First-principles data

AlInO₃ in R3c, No. 161, ε_biax = +4.5% in the (0001) plane
functional: DFT (PBE)
remark: doubtful
hole mass (harmonic mean over directions): 2.333 m_e

LiRuZn₂ in Fm-3m, No. 225
functional: RPBE
calculated band gap: 0.00 eV